Compound, Case, Method, Remark, Result
gas-phase dissociation Rh(MeCp)(cod) → Rh(MeCp) + cod, "cod: 1,5-cyclooctadiene", r2SCAN-D4//ωB97X-D3(BJ), not checked against measurements, 0 K bond dissociation energy 3.97 eV
amorphous In-Ga-Zn oxide (In:Ga:Zn = 2:1:2), "14 Ga atoms, defect-free, quenched sample 3", r²SCAN, not checked against measurements; a learned potential made the glass, standard deviation of the initial-state Ga 1s core-level shift across atoms 0.18 eV; most negative Ga 1s core-level binding-energy shift from the average (initial-state approximation) -0.33 eV; highest initial-state Ga 1s core-level shift (CLS) with respect to the atoms' mean binding energy 0.34 eV
otherwise H-covered 4H-SiC(000-1) with bilayer steps, "reaction CH3* + H* → CH4(g) (recombinative desorption) at an atom of a step's edge and a top atom bonded to it (Si-CH3 and C-H), 2.62 nm² cell", r2SCAN+rVV10, -, transition-state Bader charge of the reacting Si atom 2.88 e; transition-state Bader charge of the reacting H atom 0.22 e
polar Pca2₁ orthorhombic Hf₀.₅Zr₀.₅O₂, "(101) layer strained biaxially by -3%, random alloy modelled by a single Hf₁₆Zr₁₆O₆₄ SQS, no domain walls, long axis as 1 and polarization direction as 3, fluorite taken as the nonpolar reference", LDA, not checked against measurements, C11 469 GPa; C22 385 GPa; C33 382 GPa; C23 142 GPa; C13 157 GPa; C12 217 GPa
missing oxygen atom in an amorphous InGaZnO₄ network quenched at 3 K/ps, "O site with 2 In + 1 Ga neighbours, averaged over 3 sites", HSE06, "a learned potential made the glass; not checked against measurements; the RPA puts such levels lower in energy; leaves out sites that trap nothing; some of its traps are shallow in r2SCAN, and may ionise in a larger cell", "(2+/0) thermodynamic transition level below the conduction band edge 0.00 eV; CTL (+2/0) depth from the CBM, including any downhill hop at each charge -0.08 eV; (+2/0) level depth below EC, both charge states fixed at one site 0.20 eV"
α-cristobalite SiO2(101) with 4.9 single silanols per nm², "Zr atom (bonded to 4 Cl, and to 2 O of the surface) of intact adsorbed ZrCl4, coverage 0.61 per nm²", PBEsol ΔSCF on r2SCAN+rVV10 geometries, "its lab check passed, but had no case like this; its calibration, in a metal, may not carry over; less sure for a transition metal in a compound", zirconium 3d5/2 ionisation energy referred to the adsorbate-free surface's vacuum level after calibration against a single measured line 187.70 eV
reaction in water with HCl and Ge(OH)₃(OGe(OH)₃) as reactants and GeCl(OH)₃ and Ge(OH)₄ as products, "1 M undissociated species in pure water, implicit solvent only", r2SCAN-D4/SMD//B3LYP-D4, checked against only a few measurements, ΔrG(25 °C) -35.3 kJ mol⁻¹
ligand dissociation Cu(CF₃C(O)CC(CF₃)O)* → Cu* + CF₃C(O)CC(CF₃)O* on the Al-terminated (001) face of θ-CuAl₂, -, harmonic transition-state theory on rev-vdW-DF2, this method missed its lab check on barriers, "200 °C forward rate constant, log10(k/s⁻¹) 7.4; 300 °C forward rate constant, log10(k/s⁻¹) 8.3; 400 °C forward rate constant, log10(k/s⁻¹) 8.9"
perovskite-type BaSnO₃, "film orientation: (001), biaxial strain: -1%, SG: I4/mcm", LDA, not checked against measurements; functionals give different space groups, calculated band gap 1.43 eV
MgO, "O-site P (PO), net spin moment: 2 μB for charge +1, 1 μB for charge 0", HSE06 + one-dimensional multiphonon theory, "the carrier changes its orbital on the way; from an extrapolated curve; such values missed their lab check badly, and real capture can be far faster", "direct nonradiative multiphonon hole capture cross section at T = 300 K, initial charge state 0 6.5e-19 cm²; direct nonradiative multiphonon hole capture cross section at T = 150 K, initial charge state 0 4.2e-19 cm²; direct nonradiative multiphonon hole capture cross section at T = 450 K, initial charge state 0 1.4e-18 cm²; nonradiative hole capture coefficient at 300 K, direct multiphonon emission, for a centre initially in charge state 0 5.1e-12 cm³/s; apparent activation energy Eσ for hole capture at charge 0, from the cross-section near 300 K 0.04 eV"
the gas-phase reaction AlH2(NEt2) → AlH3 + EtN=CHMe, -, transition-state theory on ωB97M-V//PBE0-D3(BJ), not checked against measurements; the saddle lies below the separated products, "log10 of the first-order rate coefficient at the high-pressure limit, in s⁻¹, at 200 °C -2.3; log10 of the first-order rate coefficient at the high-pressure limit, in s⁻¹, at 300 °C 0.5; log10 of the first-order rate coefficient at the high-pressure limit, in s⁻¹, at 400 °C 2.4"
the gas-phase ion-pair formation e⁻ + BCl3(NMe3) → BCl3⁻ + NMe3⁺ + e⁻, -, PBE0-D3(BJ)//ωB97X-D3(BJ), not checked against measurements, 0 K thermochemical limit for the reaction 8.27 eV
a free-standing (111) film of 4 cation layers cut from cubic (Fm-3m) ZrO2, "bare, held to its symmetry", r2SCAN on r2SCAN+rVV10 geometries, not checked against measurements; keeps its phase only while its symmetry is held, surface formation energy (mean of both faces) 1.03 J/m2; ΔE vs. bulk monoclinic (P21/c) 528.5 meV per cation; magnitude of the vacuum-level offset between the two faces 0.00 eV
CH₃NH₂ on the Si-terminated (111) surface of C54-phase TiSi₂, -, detailed balance with unit sticking on optB88-vdW//rev-vdW-DF2, the same calculation in rev-vdW-DF2 missed its lab check on binding energies, log10 of the rate constant for desorption in s⁻¹ at 200 °C 8.7; log10 of the rate constant for desorption in s⁻¹ at 300 °C 10.0; log10 of the rate constant for desorption in s⁻¹ at 400 °C 11.0
β-Si3N4(0001) with 6.0 NH2 and 6.0 NH per nm², "reaction N-H* + WCl5 → N-WCl4* + HCl (first ligand exchange), 1.50 nm² cell", RPBE//r2SCAN+rVV10, r2SCAN+rVV10 missed its lab check on barriers; a lower path may exist; includes a rearrangement after desorption, overall energy barrier including desorption (largest rise from any state to a later one) 0.66 eV
SiBr3I adsorbed on Mo/Si-terminated tetragonal MoSi2(110), -, r2SCAN+rVV10//rev-vdW-DF2, the same calculation in rev-vdW-DF2 missed its lab check, binding energy to the surface (negative if bound) -2.60 eV; ΔEf [HBr(g)/SiH₄(g)/HI(g)/H₂(g) reference] -5.63 eV
clean InP (110), "reaction Bi (adatom) + P (top layer) → Bi (top layer) + P (adatom) (an adatom's exchange into the top layer), surface supercell of 1.47 nm²", rev-vdW-DF2//r2SCAN+rVV10, not checked against measurements, ΔrE 0.57 eV
Ru(0001) with one hcp-bound O atom per four top-layer Ru atoms (2×2 periodicity), "surface Ru atom (bonded to 9 Ru, and to O of the adsorbate; 1.2 Å below the adsorbate-free surface's top heavy atom) beside the adsorbed product of the step H2O → OH* + H* (H2O dissociates at a bond to H), adsorption density 0.99 nm⁻²", RPBE ΔSCF on r2SCAN+rVV10 geometries, the product may have lower forms, BE(Ru 3d5/2) relative to the Fermi edge with single-line experimental calibration 279.79 eV; ruthenium 3d5/2 core-electron binding energy shift (ΔCEBE) from the same level in the substrate -0.21 eV
formation of the NCO⁻ fragment ion from gas-phase WF₅(NCO)⁻ by neutral loss of WF₅, -, ωB97M-V//ωB97X-D3(BJ), not checked against measurements, fragmentation energy at 0 K 3.51 eV
zb-AlN:Dy with Dy on 8.33% of cation sites, "fully relaxed, single Al₄₄Dy₄N₄₈ SQS", r²SCAN, not checked against measurements, energy relative to the wurtzite phase 58.3 meV per formula unit
the reaction cyclo[CH(SiI2)CHCHCHCH]* → cyclo[CH(SiI)CHCHCHCH]* + I* on Ni-terminated δ-Ni2Si(100) (axes b < a < c), -, harmonic transition-state theory on r2SCAN+rVV10//rev-vdW-DF2, the same calculation in rev-vdW-DF2 missed its lab check on barriers, "200 °C forward rate constant, log10(k/s⁻¹) 11.6; 300 °C forward rate constant, log10(k/s⁻¹) 11.7; 400 °C forward rate constant, log10(k/s⁻¹) 11.8; log10(k_rev/s⁻¹) at 300 °C, per site at unit coverages 8.8"
one Ru atom on free-standing monolayer 1H-NbS2 with one S vacancy in the upper face, -, RPBE on rev-vdW-DF2 geometries, not checked against measurements, activation energy for penetration of the sheet from its lowest-energy site 1.86 eV
one Ti atom on free-standing monolayer 1H-WSe2 with O in place of one Se of the upper face, -, rev-vdW-DF2 on r2SCAN+rVV10 geometries, the same calculation in r2SCAN+rVV10 missed its lab check; a lower state that displaces an atom of the sheet isn't counted, "adsorption energy at the most stable site, relative to the isolated atom (positive = bound) 3.11 eV; most favorable site energy, adatom on the perfect sheet as reference -1.36 eV"
Sn_3 cluster supported on a WSe₂ monolayer, no chemical reaction with the support, rev-vdW-DF2, the same calculation in r2SCAN+rVV10 missed its lab check, energy of the heaped or upright form less the flat-lying form 0.05 eV
"C2H6 adsorbed on Si(100)-(2×1), with one OH and one H on each dimer, and every OH on the same side of the row", "coverage 0.85 per nm², intact", r2SCAN+rVV10, -, "E_def(surface) 0.01 eV; E_def(adsorbate) 0.00 eV; interaction energy of the deformed adsorbate and surface -0.21 eV; ΔEc,nl on adsorption (nonlocal dispersion term) -0.14 eV"
gas-phase reaction MoCl4 → MoCl3 + Cl, -, r2SCAN-D4//PBE0-D3(BJ), -, ΔH_rxn at 298 K 355.9 kJ mol⁻¹
vapor-phase ligand metathesis of TaI₅ with AlCl₃ giving TaClI₄ and AlCl₂I, -, collision-limit rate theory on PBE0-D3(BJ)//ωB97X-D3(BJ), "not checked against measurements; no saddle was found, and the real rate may be far lower", common logarithm of an upper bound on the second-order rate coefficient in cm³ molecule⁻¹ s⁻¹ at 100 °C in the infinite-pressure limit -9.7; common logarithm of an upper bound on the second-order rate coefficient in cm³ molecule⁻¹ s⁻¹ at 200 °C in the infinite-pressure limit -9.7; common logarithm of an upper bound on the second-order rate coefficient in cm³ molecule⁻¹ s⁻¹ at 300 °C in the infinite-pressure limit -9.6; common logarithm of an upper bound on the second-order rate coefficient in cm³ molecule⁻¹ s⁻¹ at 400 °C in the infinite-pressure limit -9.6
single Os adatom on the Al-terminated surface of the CsCl-type OsAl(100) slab, "unreconstructed surface, lowest-energy termination", r²SCAN, this method missed its lab check on pure metals' adatoms; uses lower magnetic states in which it wasn't relaxed, "saddle-point energy for migration relative to the initial site 1.84 eV; activation energy for diffusion (formation + migration), stoichiometric crystal at 300 °C 4.04 eV"
tetragonal rutile SnO₂, "pair made of Sn-site Zn and O-site F (ZnSn–FO), charge -1, atom: Sn with 5 O at 1.99 to 2.09 Å and 1 F at 2.13 Å, 2.1 Å from the defect", HSE06 ΔSCF on r2SCAN geometries, "such values missed their lab check, which had only other elements", binding-energy shift of the Sn 3d photoemission peak from its position in the defect-free material -0.12 eV
gas-phase reaction TeH(iBu) → TeH2 + Me2C=CH2, -, transition-state theory on ωB97M-V//PBE0-D3(BJ), not checked against measurements; spin-contaminated, "log10 of the first-order rate coefficient at the high-pressure limit, in s⁻¹, at 200 °C -8.2; log10 of the first-order rate coefficient at the high-pressure limit, in s⁻¹, at 300 °C -4.1; log10 of the first-order rate coefficient at the high-pressure limit, in s⁻¹, at 400 °C -1.3"
"aniline adsorbed on hydroxylated wurtzite ZnO(10-10), with 3.0 terminal OH, 3.0 bridging OH and 3.0 H2O per nm²", "molecular adsorption, coverage 0.75 nm⁻²", rev-vdW-DF2//r2SCAN+rVV10, not checked against measurements, ΔE_ads (negative means binding) -0.76 eV
the gas-phase dissociative electron attachment e⁻ + SiF2(OiPr) → SiF2⁻ + OiPr, -, ωB97M-V//ωB97X-D3(BJ), not checked against measurements, 0 K thermochemical limit for the reaction 2.50 eV